Simulation summary

Task: estimate the DFT-LDA result for a neutral Ge antisite on the In site in a sheet of GeIn$_{2}$Te$_{4}$ (28-site supercell, all Δμ = 0 relative to the elemental phases) (remark: doubtful: it includes the strain energy of another functional's geometry).
Answer: defect formation energy 0.68 eV

Q: What does DFT (PBE) give for a neutral Pb interstitial in rock-salt lead(II) telluride (supercell size: 32 atoms, chemical potential limit: Te-rich) (remark: doubtful: it includes the strain energy of another functional's geometry)?
A: The defect formation energy is 3.84 eV.

Q: What does SevenNet-0 (machine-learned potential) give for a neutral Co vacancy defect in HfCo$_{2}$Si$_{2}$ (No. 139) (25-atom supercell, -1.5% in-plane biaxial strain, (001)-oriented in the ordered crystal's frame, pure-element reservoirs)?
A: The defect formation energy is 1.00 eV.

Q: What does PBE+D3 give for a neutral Sb antisite on the In site in GaInSb$_{2}$ (No. 156) (36-site supercell, all Δμ = 0 relative to the elemental phases) (remark: doubtful: it includes the strain energy of another functional's geometry)?
A: The defect formation energy is 1.40 eV.

Task: estimate the AM05 result for a neutral Zr-on-Pb antisite (site 2 of 2) in Pb3ZrTi2O9 (Pmm2) (30-atom cell, from the pure elements) (remark: doubtful: it includes the strain energy of another functional's geometry).
Answer: defect formation energy -2.09 eV

Q: What does DFT (PBE) give for a neutral Ta vacancy in Ta2NbAl9 (C2/m) (36-atom cell, from the pure elements) (remark: doubtful: it includes the strain energy of another functional's geometry)?
A: The defect formation energy is 1.77 eV.

Q: What does DFT-LDA give for a neutral C vacancy (next to 1 Cr, 3 Ti and 2 V) in Ti4VCrC4 (C2/m) (30-atom cell, from the pure elements)?
A: The defect formation energy is 1.86 eV.

Q: What does DFT (PBE) give for a neutral Co-on-Al antisite in CoAl2O4 (Fd-3m) (28-atom cell, from the pure elements) (remark: doubtful: it includes the strain energy of another functional's geometry)?
A: The defect formation energy is 4.66 eV.

Task: estimate the SevenNet-0+D3(BJ) (machine-learned potential) result for a neutral O vacancy defect (site 5 of 6) in SnMgO$_{2}$ (No. 6) (24-site supercell, all Δμ = 0 relative to the elemental phases) (remark: doubtful: it relaxed to a cell whose proportions differ from the given one's by over 8%).
Answer: defect formation energy 4.31 eV

Task: estimate the DFT (PBEsol) result for a neutral Be antisite on the Au site in FeSi-type BeAu (supercell size: 32 atoms, chemical potential limit: Be-rich).
Answer: defect formation energy 0.30 eV

Q: What does MACE-MPA-0 (machine-learned potential) give for a neutral Hg vacancy defect in hexagonal mercury(II) oxide (No. 152) (supercell size: 24 atoms, chemical potential limit: O-rich) (remark: doubtful: it includes the strain energy of another functional's geometry)?
A: The defect formation energy is 1.33 eV.

Task: estimate the DFT (PBE) result for a neutral Sn vacancy defect (site 3 of 3) in SnCuO$_{2}$ (No. 6) (24-site supercell, all Δμ = 0 relative to the elemental phases) (remark: doubtful: it includes the strain energy of another functional's geometry).
Answer: defect formation energy 2.37 eV

Q: What does DFT (PBE) give for a neutral In-on-Sc antisite (site 2 of 2) in YInSc4N6 (Cmmm) (24-atom cell, from the pure elements)?
A: The defect formation energy is 4.63 eV.

Task: estimate the DFT (PBE) result for a neutral Pt-on-Ga antisite in PtGa (P213) (32-atom cell, Ga-rich).
Answer: defect formation energy 2.86 eV

Q: What does r²SCAN+D3(BJ)-ATM give for a neutral Cu vacancy defect in NiAs-type CuSn (supercell size: 32 atoms, chemical potential limit: Cu-rich)?
A: The defect formation energy is 0.55 eV.

Task: estimate the DFT (PBE) result for a neutral Ga antisite on the Al site (site 1 of 3) in AlGaN$_{2}$ (No. 156) (48-site supercell, all Δμ = 0 relative to the elemental phases).
Answer: defect formation energy 1.89 eV